| crystal | space group | case | theory | remark | result |
|---|---|---|---|---|---|
| orthorhombic PdPtSTe | Pmm2 | Bi dopant on a Pt site (Bi$_{\mathrm{Pt}}$), 25% Bi substitution | DFT (PBE) | doubtful: the average over energy may be far from the value at the Fermi level itself, and can even change the other way | density of states within about 0.4 eV of the Fermi energy 0.257 states/eV per atom |
| rhombohedral AuAg(10-10) surface | R-3m | t$_{film}$ = 4.2 Å | DFT (PBE) | - | mean nearest-neighbour distance 2.848 angstrom; slab thickness d between the centres of the outermost atoms 2.507 angstrom; minimum interatomic distance 2.837 angstrom |
| orthorhombic CaCdZn(010) surface | Ima2 | t$_{film}$ = 4.0 Å | DFT (PBE) | - | vacuum work function 2.7 eV |
| LiGeNbO5 | Pnma | neutral O vacancy (site 1 of 4), 32-atom cell | PBE0@PBE | - | theoretical largest spacing between adjacent energy levels near the Fermi level 4.881 eV; theoretical E$_{LUMO}$ − E$_{HOMO}$ 4.881 eV |